Computed values

RPBE-D3(0) on r2SCAN+rVV10 geometries predicts that one H2 molecule on free-standing monolayer h-BN with a single N vacancy (the relaxed defect's two sides differ, and one is called the upper) (remark: r2SCAN+rVV10 missed its lab check on the few such cases measured; one such state, which may not be the lowest) has an energy relative to the free gas (dissociated and chemisorbed) of -1.29 eV.
r2SCAN+rVV10 gives the system of one H2O molecule and an unsupported graphene layer with a naphthalene-like C10 unit cut out and each of the 8 rim atoms functionalized with one H (remark: r2SCAN+rVV10 missed its lab check on the few such cases measured; only a gas that has settled in a well meets a barrier) a permeation transition-state energy relative to the gas phase of -0.089 eV.